Computed values

According to r2SCAN, BrCLaN2 [#11] has a low-frequency dielectric constant of 14.2.
At the PBEsol level, AgAsCl6Fr2 [#225] (+2.4% biaxial strain in the (001) plane) shows a low-frequency dielectric constant of 22.0.
According to r²SCAN+D3(BJ)-ATM, Ga3N4Y [#160] has a low-frequency dielectric constant of 12.2.
According to PBEsol, AlInTeS5 [P1] has a low-frequency dielectric constant of 17.5.
According to PBEsol, ordered MgGeP1.5Sb0.5 [#5] (remark: doubtful) has a low-frequency dielectric constant of 14.1.
At the PBEsol level, BiKS2 [#164] shows a low-frequency dielectric constant of 35.2.
According to PBEsol, AgC2Na [#123] has a low-frequency dielectric constant of 6.3.
At the PBEsol level, ordered Sc0.5In0.25Ga0.25N [#12] shows a low-frequency dielectric constant of 54.3.
As measured, unstrained O2Si (amorphous) has a static permittivity of 3.9 (298 K). According to r2SCAN, coesite (O2Si) [#15] (-0.5% biaxial strain in the (010) plane) has a low-frequency dielectric constant of 5.1.
According to PBEsol, ordered BaZr0.5Ti0.5O3 [#225] (remark: doubtful: two programs disagree under PBEsol) has a low-frequency dielectric constant of 115.3.
According to r2SCAN, Al2CaSe4 [#66] has a low-frequency dielectric constant of 11.1.
At the r2SCAN level, Cu2ZnHfS4 [I-42m] (-0.8% biaxial strain in the (001) plane) shows a low-frequency dielectric constant of 10.0.
At the PBEsol level, B2O6PbZr [#148] shows a low-frequency dielectric constant of 23.5.
At the r2SCAN level, MgO6Zn5 [#164] (+1% uniaxial strain along [0001]) shows a low-frequency dielectric constant of 21.6.
According to PBEsol, Mg2CdZn2O5 [R3m] (remark: doubtful) has a low-frequency dielectric constant of 8.8.
According to r2SCAN, thortveitite-type O7Si2Y2 (+0.75% biaxial strain in the (100) plane) has a low-frequency dielectric constant of 8.7.
According to r2SCAN, LiNbO2 [P63/mmc] (-2% uniaxial strain along [11-20]) has a low-frequency dielectric constant of 14.5.
According to PBEsol, BrF2Rb [#166] has a low-frequency dielectric constant of 5.4.
According to r2SCAN, Lu2Si2O7 [C2/m] (at 8 GPa) has a low-frequency dielectric constant of 8.4.
According to r2SCAN, AlGeO3 [#162] has a low-frequency dielectric constant of 7.9.
At the r2SCAN level, Na2In2S3Te [C2] shows a low-frequency dielectric constant of 8.1.
At the r2SCAN level, Hf5Se12Sn [#22] (remark: doubtful) shows a low-frequency dielectric constant of 45.3.
At the PBEsol level, C3Lu2N6 [#167] (+1.6% uniaxial strain along [1-100], other dimensions held) shows a low-frequency dielectric constant of 8.9.
At the PBEsol level, ordered Cs1.25K0.75S0.5Se0.5 [#8] shows a low-frequency dielectric constant of 7.1.